First-principles data

ScAs (P63/mmc), neutral As interstitial, 32-atom cell, Sc-rich; rSCAN (remark: doubtful: it includes the strain energy of another functional's geometry); energy of formation: 5.34 eV
Ni2SnSb (Pbcm), (010) surface, 10.2 Å film; HSE06 (remark: doubtful: it includes the strain energy of another functional's geometry); surface energy per unit area: 1.16 J/m²
Ta5Mo4Ni intermetallic (P4/mmm), (110) face, 6.8 Å thick film; HSE06; work function φ: 4.81 eV
barium copper sulfide (BaCu3S3) (R-3), neutral sulfur vacancy, 28 atoms/cell; optB88-vdW; average DOS within approximately ±0.4 eV of the Fermi level: 0.458 states/eV per atom